ScHfIr2 [Cmmm] / WC / density of states within about 0.2 eV of the Fermi level 0.477 states/eV per atom / mean Fermi velocity 5.549 10⁵ m/s
lanthanum bismuth oxide (La₃BiO₆) [R3̄, No. 148] / GGA-PBEsol / volume 18 Å³ per atom